Calculations on rock-salt HLi (+1.6% uniaxial deformation along [111], cell otherwise fixed) with PBEsol yield a mean distance to the nearest neighbour of 1.997 Å, a shortest distance from H to its first shell of neighbours of 1.997 Å and a longest distance from H to its first shell of neighbours of 1.997 Å. Calculations on monoclinic ordered AgTa₀.₅Nb₀.₅O₃ in C2 with HSE06@PBE yield a calculated smallest direct gap of 3.043 eV.